When a Si(i) center in cubic ordered Ga0.75Al0.25P (No. 215) (chemically ordered alloy, growth conditions giving the lowest formation energy, Δμ(Si) = 0 eV with respect to elemental Si) is calculated with r2SCAN with HSE06 band edges (remark: a lower state may be missing; the guest may have taken a host atom's site; not checked against measurements), the E_form at the VBM (q = 0) is 4.52 eV, the E_form at the VBM (q = -2) is 8.49 eV and the defect formation energy at mid-gap is 4.52 eV. When an isolated (0001)-oriented La2O3 film with 6 cation layers, taken from the hexagonal P-3m1 structure (orientation referred to a 3.9 × 3.9 × 6.1 Å cell, 2×2 in-plane repeat, clean slab, 2 Sr replacing La and 1 O vacancy per 53 Å² lateral cell, dopants in the second cation plane) is calculated with LDA on r2SCAN+rVV10 geometries (remark: the same calculation in r2SCAN+rVV10 missed its lab check), the segregation energy relative to the film midplane, with E_seg < 0 meaning segregation is favourable is 0.004 eV per Sr. We ran rev-vdW-DF2 on an ordered monolayer of the sulfonic acid C10H5F17O3S (R-SO3H → RSO3* + H*, R = 1H,1H,2H,2H-perfluorodecyl, H* on a surface anion) on unmodified ZrO2(001) in the monoclinic phase (1-molecule cell, 3.73 molecules/nm²) (remark: this kind of calculation missed its lab check; such changes were mostly too negative; the surface may rebuild to a lower form) and found that its surface-dipole contribution to the work function change on coating (vacuum-level step, no band bending) is 0.77 eV. When HfO2 with the monoclinic P21/c structure and dual cation substitution by Y (6.25%) and Mo (3.12%) (fully relaxed, single Hf29Y2MoO64 SQS) is calculated with DFT-HSE06 (remark: not checked against measurements), the shortest pseudocubic lattice parameter is 5.140 Å, the intermediate pseudocubic lattice constant is 5.183 Å and the longest pseudocubic lattice parameter is 5.321 Å.